DFT results

CH$_2$CHCHCH$_2$ on O-precovered Rh(211) (5.6 O/nm²) (simulation cell of 1.07 nm² in the surface plane) was studied in RPBE//rev-vdW-DF2 (remark: the same calculation in rev-vdW-DF2 missed its lab check on clean surfaces; the layer rearranges into a higher form than its reference, and a lower one may exist; the search may have missed a lower arrangement of the layer), where its E$_{ad}$ (negative = bound) equals -0.97 eV and its shift in adsorption energy vs. the clean surface (positive if weaker) equals 0.77 eV.

Within r²SCAN ΔSCF on r²SCAN+rVV10 geometries, a Cl atom (bonded to In; accepting 2 H bonds from O) of intact adsorbed InMe2Cl on (101) surface of α-cristobalite SiO$_2$ with a single-silanol density of 4.9 nm⁻² (adsorption density 0.61 nm⁻²) (remark: its lab check passed, but had no case like this) is found to have an E$_B$(Cl 2p3/2) (adsorbate-free surface E$_{vac}$ = 0, calibrated to one experimental line) of 204.06 eV.

Within HSE06 on r²SCAN+rVV10 geometries, a bilayer of HfSSe (S-Hf-Se from the bottom) in AbC BaC stacking (sites labeled bottom to top, uppercase for anions and lowercase for cations) (remark: not checked against measurements) is found to have a valence-band maximum (VBM) at Γ vs. vacuum above the slab of -6.369 eV, a wavefunction weight on layer 1 from the bottom at the valence band edge E$_v$ of 16 %, a wavefunction weight on layer 2 from the bottom at the valence band edge E$_v$ of 84 %, a conduction band minimum at M relative to the top vacuum level of -4.907 eV, a wavefunction weight on layer 1 from the bottom at the conduction band edge E$_c$ of 98 % and a wavefunction weight on layer 2 from the bottom at the conduction band edge E$_c$ of 2 %.

Within HSE06 ΔSCF on r²SCAN geometries, a W interstitial defect ($\mathrm{W_{i}}$) in wurtzite GaN [P6$_3$mc, hexagonal] (charge 0, atom: N with 1 W at 1.81 Å and 2 Ga at 1.86 to 1.98 Å, 1.8 Å from the defect) (remark: such values missed their lab check; metastable, as the same atoms form a lower defect) is found to have a N 1s core-electron binding energy shift (ΔCEBE) relative to the pristine lattice of -0.65 eV.

Within r²SCAN on r²SCAN+rVV10 geometries, a surface Pt atom (bonded to H and 9 Pt; 1.1 Å below the adsorbate-free surface's top heavy atom) beside reacted pyridine (split into C5H4N (on O and Pt) and H (on Pt)) on Pt(111)-(2×2)-O (θ = 1/4, fcc sites) (adsorption density 0.94 nm⁻²) (remark: other products may be lower) is found to have a Bader charge on Pt in the ground state of -0.01 e and a Bader atomic charge q(Pt) in the core-hole final state, hole charge counted of 0.00 e.

Within HSE06, N on O's site next to N on O's site in α-quartz GeO2 [P3121] (in its lowest form at each charge) (remark: the pair may not be bound; not checked against measurements) is found to have a relaxation volume at charge -2, Fermi level at the top of the valence band of 4.9 Å³, a ΔV$_{rel}$ (q = -2, E$_F$ = E$_C$) of -13.1 Å³, a sensitivity of the defect formation energy to biaxial tensile strain in the (001) plane, charge state -2, electron chemical potential at the VBM of -35 meV/% and a formation energy change per unit tensile strain under [100] uniaxial stress, q = -2, E$_F$ at the valence band maximum of -13 meV/%.

Within DD-PBE0 on HSE06 geometries, a pair made of a H interstitial defect and Al at the Zr position ($\mathrm{H_{i}}$–$\mathrm{Al_{Zr}}$) in ordered Hf$_{0.5}$Zr$_{0.5}$O$_2$ [Pc, monoclinic] (polar orthorhombic phase, Hf and Zr in alternate (001) planes, charge +1, spin 1/2, about C1 symmetry, nucleus: Hf with 7 O at 2.05 to 2.27 Å, 2.11 Å from the atom with the most spin) (remark: a lower, rearranged state exists; the isotropic part lacks core polarization) is found to have an isotropic component of the ¹⁷⁷Hf hyperfine tensor of -13.1 MHz and a ¹⁷⁷Hf dipolar HFC A$_{dip}$ (A∥ = A$_{iso}$ + 2A_dip) of -0.35 MHz.

Within r²SCAN on HSE06 geometries, a pair made of a F interstitial defect and a Si-on-C antisite ($\mathrm{F_{i}}$–$\mathrm{Si_{C}}$) in 4H-SiC (4H polytype, charge 0, spin 1/2, on the hexagonal site of C, about Cs symmetry, nucleus: C with 4 Si at 1.86 to 1.90 Å, 3.17 Å from the atom with the most spin) (remark: this charge is never the stable one) is found to have an atomic spin population (Voronoi partitioning) of 0.060 electrons.

the reaction Ir(cod)(Cp)* → Ir(cyclo[CCHCHCHCH])(cod)* + H* on Ir(211) precovered with 1.6 (Cp) per nm² (1.82 nm² cell, cod: 1,5-cyclooctadiene) was studied in rev-vdW-DF2 (remark: this method missed its lab check on clean surfaces' barriers; an adsorbate's ring lies on the surface, and has nearly left its metal; the barrier may be far too high, as the path may not begin at the reactant's lowest pose), where its activation barrier relative to the adsorbed reactant equals 0.77 eV.

Within r²SCAN, the hydrogen–oxygen-vacancy complex in the vicinity of the Si(001)–SiO$_2$ interface (0.3 Å from interface 1 on the Si side) (remark: one site in one model; its depth differs with its charge; not checked against measurements) is found to have an energy gain on capture of a free H atom (positive if bound) without change of the charge state 0 of 1.35 eV and a hydrogen binding energy referenced to the free atom for a Fermi level at the silicon conduction band edge (positive when bound) of 1.35 eV.

Within PBEsol, Cl diffusion along the coincidence interface of Mo(110) with N-terminated wurtzite AlN(000-1) (6:5 coincidence cell, rotation angle 19.5°, AlN strained by 1.4% and -0.6%) (remark: the same calculation in r2SCAN missed its lab check; an idealized interface) is found to have a substitutional Cl energy relative to the most stable Cl site there of 0.00 eV and an excess energy of the Cl_Mo–V_Mo defect complex over the most favorable Cl state there of 0.37 eV.

Within r²SCAN, V_Ga near the interface of SiO$_2$ on polar GaN surfaces (6.0 Å into the GaN from interface 1 (Ga-face (0001) GaN against SiO$_2$), site bonded to 4 N) (remark: one site in one model; the defect moves or rebonds away from this site; not converged with the cell's size; an unsure charge correction; the same calculation in HSE06 missed its lab check) is found to have an E(+3/0) − E$_V$, with E$_V$ of GaN of 0.35 eV.

A P atom (bonded to 3 H, and to Si of the surface) of intact adsorbed PH3 on p(2×2) asymmetric-dimer phase of clean Si$_{0.5}$Ge$_{0.5}$(100) (adsorption density 0.82 nm⁻²) was studied in r²SCAN+rVV10 (remark: one random arrangement of the alloy), where its P-H bond length (min) equals 1.41 Å, its longest P-H bond distance equals 1.42 Å, its distance from adsorbate P to the bonded surface Si atom equals 2.29 Å and its z coordinate relative to the highest non-hydrogen atom of the slab without adsorbate equals 1.3 Å.

Within r²SCAN+rVV10, the reaction Zr(NMe2)4 → Zr(NMe2)3* + NMe2* (dissociative adsorption) on bare monoclinic ZrO2(-111) (1.33 nm² cell) (remark: this method missed its lab check on barriers; a higher saddle may lie on the way; a lower path may exist; other bonds change too; the saddle covers only a later part of the step) is found to have an activation energy from the adsorbed state of 1.03 eV and an E(TS) − E(separated reactants) of -2.66 eV.

Within optB86b-vdW on r²SCAN geometries, vacancy-assisted Si migration in tetragonal Ru$_2$Al$_3$ [I4/mmm, tetragonal] (substitutional on the Al site, paired with V_Al) (remark: the same calculation in r2SCAN missed its lab check) is found to have a diffusion activation energy at constant vacancy concentration of 1.06 eV.

an O vacancy with added 2 H near the interface of amorphous Al2O3 on ZnO(11-20) (at a depth of 0.5 Å in amorphous Al$_2$O$_3$ from interface 1) was studied in r²SCAN (remark: one site in one model; a lower structure may be missing; the passivant doesn't stay bonded at the defect; not checked against measurements), where its binding energy relative to 2 free H atoms (positive if bound), Fermi level at the VBM of ZnO equals 5.60 eV.

adsorbed O$_3$ on fluorinated bixbyite-phase Y$_2$O$_3$(111) with an F density of 9.3 nm⁻² (intact molecule, surface coverage 0.52 nm^-2) was studied in HSE06-D3//r²SCAN+rVV10 (remark: not checked against measurements; its spin isn't that in which it was relaxed; the program warned about an electronic state; the gap nearly closes, so it's sensitive to the cell and method; one of several forms of this termination), where its energy of adsorption, negative when adsorption is favorable equals -0.15 eV.

Within RPBE//r²SCAN+rVV10, Ge(110) with one H on every top Ge atom after H→Cl exchange of 8.8 per nm² (lateral cell area of 1.36 nm²) (remark: r2SCAN+rVV10 missed its lab check on level shifts) is found to have a shift of the vacuum level from the unmodified surface, relative to the potential deep in the slab of 1.73 eV.

Within one-shot HSE06 on r²SCAN+rVV10 orbitals and geometries, a free-standing (100) slab of polar orthorhombic (Pca21) Hf$_{0.5}$Zr$_{0.5}$O$_2$ with 6 cation layers (polar axis c, Hf and Zr in alternate planes, 1×2 cell, bare, doped with 1 La for Hf and 1 F for O per 51 Å² cell, dopants in the second cation layer at the face with the lower vacuum level before doping) (remark: not checked against measurements) is found to have a La solution energy with hexagonal La$_2$O$_3$ and HF as sources and monoclinic HfO$_2$ and H$_2$O as sinks of -0.719 eV per La.

An O atom (bonded to 1 In and 2 Ga; 2.65 Å from the defect) at interstitial H (charge +1; as a hydroxyl; nearest metals Zn at 2.3 Å, Zn at 2.5 Å, Ga at 2.7 Å, Ga at 3.0 Å and In at 3.0 Å) in amorphous InGaZnO$_4$ generated with a cooling rate of 270 K/ps was studied in HSE06 on r²SCAN geometries (remark: such values missed their lab check; a learned potential made the glass), where its NQCC C_Q for ¹⁷O equals 4.64 MHz.

Within r²SCAN, an H atom (neighbours Zn at 1.75 Å (which has 3 O), In at 1.88 Å (4 O); nearest O at 2.90 and 2.90 Å) at interstitial H (charge -1; as H on metal; nearest metals Zn at 1.7 Å, In at 1.9 Å, Zn at 2.9 Å, Zn at 3.4 Å and Ga at 3.5 Å) in In-Ga-Zn oxide (amorphous, 2:1:3 metal atomic ratio) (remark: such values missed their lab check, which had only other elements; a learned potential made the glass; usually not the lowest form at this charge; includes a lasting rearrangement of the glass) is found to have a ²H NMR quadrupolar coupling parameter C_Q of 0.060 MHz and a η$_Q$ of 0.21.

Ge at the Sb position (GeSb) in stibnite Sb$_2$S$_3$ (at the 4c position, 5 × S at ⟨d⟩ = 2.70 Å, Δμ = 0 for every species exchanged, relative to its elemental phase) was studied in rev-vdW-DF2 with HSE06 band edges (remark: not checked against measurements), where its ΔH$_f$ (E$_F$ = E$_{VBM}$ + E$_g$/2) equals 0.12 eV and its most stable charge state with the Fermi level at midgap equals -1 e.

Hf(NEtMe)4 adsorbed on hydroxylated rutile SnO2(110), with 4.7 terminal OH and 4.7 bridging OH per nm² (coverage 0.58 per nm², reacted: HfC12H33N4 (with H from the surface, on O)) was studied in HSE06-D3//r²SCAN+rVV10 (remark: not checked against measurements; depends on the slab's thickness; other products may be lower), where its energy of reactive adsorption from the gas phase, negative for exothermic adsorption equals -2.30 eV.

Within ωB97M-V//ωB97X-D3(BJ), the gas-phase dissociation Pd(NH2)(hfac)⁻ → Pd(hfac)⁻ + NH2 (hfac: hexafluoroacetylacetonato) (remark: not checked against measurements) is found to have an energy change on dissociation at 0 K of 2.64 eV.

An H atom (of a hydroxyl; nearest O at 1.022 and 1.51 Å; its O has Ga at 1.87 Å (which has 5 O), Zn at 2.05 Å (4 O)) at interstitial H (charge +1; as a hydroxyl; nearest metals Ga at 2.4 Å, Ga at 2.5 Å, Zn at 2.6 Å, Zn at 2.7 Å and Ga at 2.9 Å) in In-Ga-Zn oxide (amorphous, 1:3:6 metal atomic ratio) was studied in LAK on r²SCAN geometries (remark: such values missed their lab check, which had only other elements; a learned potential made the glass), where its ²H NMR quadrupolar coupling parameter C_Q equals 0.142 MHz and its η$_Q$ equals 0.10.

Within r²SCAN on HSE06 geometries, C on O's site next to Y on Hf's site in HfO2 [Pca21] (charge 0, spin 1/2, on the O site with 4 Hf at a mean 2.18 Å, about C1 symmetry, nucleus: O with 2 Hf at 1.99 to 2.11 Å and 1 Y at 2.26 Å, 2.62 Å from the atom with the most spin) (remark: the electron may be partly the host's own) is found to have a ¹⁷O quadrupolar coupling constant C$_Q$ of 1.12 MHz and an atomic spin population (Voronoi partitioning) of 0.038 electrons.

A Ga atom (bonded to 5 O; 3.09 Å from the defect) at interstitial H (charge -1; as a hydroxyl; nearest metals Ga at 2.3 Å, Ga at 2.5 Å, Ga at 2.6 Å, Ga at 2.7 Å and Ga at 2.9 Å) in a-InGaO (In:Ga = 1:5) was studied in HSE06 on r²SCAN geometries (remark: such values missed their lab check; a learned potential made the glass; metals trap two of the electrons, and in HSE06 such forms are almost never as stable as charge +1; includes a lasting rearrangement of the glass), where its ⁷¹Ga quadrupole coupling C_Q (eQV_zz/h) equals -19.2 MHz.

Within r²SCAN+rVV10, perovskite SrZrO3 with 2 K for Sr and 1 O vacancy in 8 formula units (lowest arrangement found, stress-free, space group Pm) (remark: not checked against measurements) is found to have a fractional contribution of oxygen to the valence band edge of 0.98, a relative contribution of Zr orbitals to the CB edge of 0.50, a relative contribution of O orbitals to the CB edge of 0.30 and a relative contribution of Sr orbitals to the CB edge of 0.17.

Within HSE06 ΔSCF on r²SCAN geometries, a pair made of a Ga-on-As antisite and C at the As position (GaAs–CAs) in zincblende GaAs (charge +1, atom: C with 4 Ga at 2.00 to 2.05 Å, part of the defect) (remark: such values missed their lab check; the ground state's spin is unsure; one k-point can split like atoms by about 0.3 eV) is found to have a ΔE$_B$(C 1s) relative to C_As (q = -1) of 0.36 eV.

Within HSE06, a pair made of a N interstitial and Ga at the Al position ($\mathrm{N_{i}}$–$\mathrm{Ga_{Al}}$) in wurtzite AlN (charge +1, spin 1, about Cs symmetry, nucleus: Al with 4 N at 1.86 to 1.90 Å, 5.28 Å from the atom with the most spin, mean of 2 alike) (remark: the isotropic part lacks core polarization) is found to have a smallest-magnitude principal value of the ²⁷Al hyperfine tensor of 4.07 MHz, an intermediate-magnitude principal value of the ²⁷Al hyperfine tensor of 4.23 MHz and a largest-magnitude principal value of the ²⁷Al hyperfine tensor of 5.57 MHz.

The band of the bend of NH bonded to three Ta (mixed with the symmetric Ta-N stretch of NH bonded to three Ta; the 2nd highest in wavenumber of 3 such; 10 modes per cell) on θ-TaN(0001), with a full layer of NH in the places of the next N (lateral cell size 0.9 nm²) was studied in rev-vdW-DF2 (remark: such values missed their lab check in r2SCAN+rVV10; an idealized termination), where its intensity-weighted band centre (harmonic) equals 716 cm^-1.

The etch step (*Si)2SiI2 → the surface without it + SiI2(g) (SiI2 leaving; once the site has reacted with 1 HI) on Si(111) surface with each topmost Si atom bonded to one H atom (periodic slab with a lateral area of 1.15 nm²) was studied in r²SCAN+rVV10 (remark: this method missed its lab check on desorption), where its energy of reaction to form the isolated products equals 2.90 eV.